Computed values

* Zr2CrNi9 in P4/mmm, tetragonal: r²SCAN interband ε2 averaged over 800–2500 nm 32
* Ni2Ga2Si in P-3m1, trigonal: r²SCAN interband ε2 averaged over 800–2500 nm 16
* ZrCrAs2 in P-3m1: r²SCAN interband ε2 averaged over 800–2500 nm 29
* Li2Pd3P in R-3m, rhombohedral: r²SCAN interband ε2 averaged over 800–2500 nm 21